Calculated properties

Crystal, Space group, System, Theory, Remark, Result
NiPd2Ta, P4/mmm, -, PET-OMat-S (machine-learned potential), without LO-TO splitting, highest phonon wavenumber at q = 0 (without LO–TO splitting) 210 cm^-1
Al2GaInP4, P-42m, -, SCAN0, -, theoretical bandgap 3.14 eV
CdGaSbSe, R3m, -, DFT (PBEsol), -, formation energy per atom -0.34 eV/atom
NbTi2Ge3, P-6m2, -, DFT (PBEsol), without LO-TO splitting, highest phonon wavenumber at q = 0 (without LO–TO splitting) 323 cm^-1
Hg3BeS4, I-42m, +0.5% biaxial strain parallel to (001), r2SCAN meta-GGA, -, softest optical mode frequency at q = 0 (negative if unstable) 28.15 cm^-1
Al2In2SbAs3, P-4m2, -, HSE06 hybrid DFT, -, V/N 27.0 Å3/atom
cubic perovskite FeBaO3, -, at 6 gigapascals, DFT (PBEsol), without LO-TO splitting, highest phonon wavenumber at q = 0 (without LO–TO splitting) 474 cm^-1
K2BeGeTe4, I-4, "+3% biaxial strain in the (001) plane, other dimensions held", DFT-LDA, -, theoretical bandgap 0.82 eV
Zr3NbN4, Pm-3m, on the lattice of Ti3NbN4, DFT (PBEsol), -, electronic DOS in a window of about ±0.2 eV centered on the Fermi energy 0.320 states/eV per atom
LiLaPbSeTe2, Cmcm, -, r2SCAN meta-GGA, -, mass per unit volume 6.265 g/cm3; average distance from each atom to its closest neighbor 2.847 Å; cell length a 4.483 Å; unit cell dimension b 14.29 Å; lattice constant c 11.38 Å; mean distance d_avg of the 4 nearest atoms from the Li site 2.685 Å
COS (carbonyl sulfide), R3m, at 4.5 gigapascals, N12, -, theoretical bandgap 4.33 eV
NiIr, R-3m, -, r2SCAN meta-GGA, -, "electronic DOS in a window of about ±0.2 eV centered on the Fermi energy 1.304 states/eV per atom; avg. Fermi velocity v_F 4.007 10⁵ m/s; polarization-averaged intraband plasma energy 7.781 eV; ω_p (basal plane) 7.846 eV; bare c-axis plasma frequency ω_p,c 7.649 eV; direction-averaged ρλ 4.309 10⁻¹⁶ Ω m²"